First-principles data

CaPt2(10-10) [P6_3/mmc, No. 194], 13.9 Å film by r²SCAN+SOC -> work function 3.29 eV
KCrSeTe(11-20) [R3m, No. 160], 3.9 Å film by PBEsol -> work function 3.72 eV